| crystal | space group | case | method | remark | result |
|---|---|---|---|---|---|
| heavily bismuth-doped 4H-SiC (P6_3mc) with 0.781% carbon-site substitution (3.8×10²⁰ cm⁻³) | - | ordered array of neutral impurities on hexagonal (h) sites, 4 nearest-neighbor Si, pure host's r2SCAN lattice, local symmetry 3m, spin-orbit coupling neglected | DFT-r2SCAN | not checked against measurements; another form is close in energy, and other methods may prefer it; its carriers are neither clearly free nor bound | doping-induced valence-band-edge shift ΔE_v for the lowest split component (majority spin) -0.057 eV; spectral weight (SW) of the lowest-energy majority-spin level arising from VBM splitting 76 %; doping-induced valence-band-edge shift ΔE_v for the second-lowest split component (majority spin) 0.502 eV; spectral weight of the second-lowest VBM-derived level (majority spin) 16 % |
| zinc-blende ZnSe | F-43m | Sn on Zn's site, charge 0, atom: Zn with 4 Se at 2.44 to 2.46 Å, 4.1 Å from the defect | PBEsol ΔSCF on r2SCAN geometries | such values missed their lab check, which had only other elements | Zn 2p XPS chemical shift relative to the defect-free host 0.01 eV |
| corundum (alumina) | - | substitutional Cd impurity at the Al site (Cd_Al), charge 0, spin 1/2, about C1 symmetry, nucleus: O with 3 Al at 1.82 to 1.95 Å and 1 Cd at 2.23 Å, 2.67 Å from the atom with the most spin | DD-PBE0 on HSE06 geometries | the sign means little, as η is near 1 | ¹⁷O C_Q 1.88 MHz |
| OsAl | Pm-3m | substitutional Sn impurity at the Os site (Sn_Os) | RPBE on r2SCAN geometries | not checked against measurements | Sn impurity formation energy, referenced to bulk Sn and bulk Os 1.37 eV |
| Rh(CH2CHCH2)(CO)2* → Rh(CH2CCH2)(CO)2* + H* step on RhSi(011) with Si termination, MnP prototype, axes b < a < c, and 7.6 Cl per nm² preadsorbed | - | supercell area of 1.58 nm² | r2SCAN+rVV10//rev-vdW-DF2 | the same calculation in rev-vdW-DF2 missed its lab check on clean surfaces' barriers; the layer rearranges into a higher form than its reference, and a lower one may exist; the barrier may be too low, as DFT didn't follow the whole path | intrinsic activation energy of the surface step, from the adsorbed reactant 1.11 eV; transition-state energy referenced to the vapor-phase reactant -0.36 eV; E_TS(covered) − E_TS(clean), both relative to the gas phase 0.82 eV |
| amorphous In-Zn oxide (In:Zn = 1:3) | - | O atom (bonded to 4 Zn at 1.93 to 2.07 Å), defect-free, quenched sample 7 | HSE06 on r2SCAN geometries | such values missed their lab check; a learned potential made the glass | C_Q(¹⁷O) -1.42 MHz |
| fluorinated ZnO(10-10) in the wurtzite structure, 11.9×10¹⁴ F/cm² | - | ligand transfer F* + SiHCl3 → Cl* + SiHFCl2, which hands Cl to a top Zn atom (originally bonded to 4 F and 1 O), 1.34 nm² supercell | rev-vdW-DF2//r2SCAN+rVV10 | not checked against measurements; the surface is metastable, as it has a lower form | adsorption energy before reaction (negative if bound) -0.39 eV |
| the reactant complex of the gas-phase silylation Cu(dmap)2 + SiHCl3 → Cu(SiCl3)(dmap) + Hdmap | - | doublet; Hdmap: 1-dimethylamino-2-propanol, dmap: 1-dimethylamino-2-propoxide | ωB97X-D3(BJ) | - | molar entropy at 298 K and 1 bar referenced to the isolated reactants -169.5 J/(mol K); net Hirshfeld charge on the first reactant moiety 0.01 e; N_α − N_β on the first reactant fragment 1.00 |